Simulation summary

At the r²SCAN level, BaSr2Pb3SeS5 in Cm shows a V/N of 28.7 Å³ per atom.
According to rVV10, ordered Hf0.5Ti0.5SeTe in P3m1 (biaxially strained by -1% in the (0001) plane) has an average DOS within approximately ±0.2 eV of the Fermi level of 0.353 states/eV per atom, an energy difference ΔE with respect to the unstrained lattice of 1.505 meV per atom and an average in-plane stress (tensile positive) of -0.924 GPa.
According to PBEsol, Pt8Ta in I4/mmm (+0.8% strain applied along the [100] axis) (remark: without LO-TO splitting) has a top zone-centre optical mode of 179 cm⁻¹.
According to PET-MAD-S 1.6 (machine-learned potential), zinc hexafluorotitanate in Fm-3m (biaxially strained by -3% in the (001) plane) has an energy difference ΔE with respect to the unstrained lattice of 21.29 meV per atom and an average in-plane stress (tensile positive) of -8.553 GPa.
According to HSE06, Sr8N4Se in F-43m has a V/N of 28.3 Å³ per atom.
At the vdW-DF-cx level, ordered Cs0.5K0.25Rb0.25CaSb in I4mm (-1.5% uniaxial deformation along [100], cell otherwise fixed) shows an energy difference ΔE with respect to the unstrained lattice of 1.130 meV per atom and a stress along the uniaxial loading direction (positive for tension) of -0.599 GPa.
At the LDA+U level, infinite-layer NiLaO2 (biaxially strained by -0.8% in the (001) plane) (remark: doubtful) shows an energy difference ΔE with respect to the unstrained lattice of 1.941 meV per atom and an average in-plane stress (tensile positive) of -3.263 GPa.
At the PBEsol level, GaSc3LaN5 in R3m shows a bulk modulus K of 184 GPa.
At the mBEEF level, Cs3AuCl2 in I4/mmm shows an average electron effective mass of 0.51 m_e.
At the PBEsol level, CsK2OBr in P4/mmm shows a Hill shear modulus of 11.58 GPa, a Young's modulus (Voigt–Reuss–Hill average) of 29.09 GPa, an elastic tensor component C11 of 44.49 GPa, an elastic tensor component C12 of 12.82 GPa and an elastic tensor component C13 of 6.47 GPa.
According to PBEsol, defect chalcopyrite zinc aluminum selenide (remark: without LO-TO splitting) has a top zone-centre optical mode of 373 cm⁻¹.
According to HISS+SOC, ZnIn2SnP4 in I-42m has a calculated min. direct gap of 1.811 eV.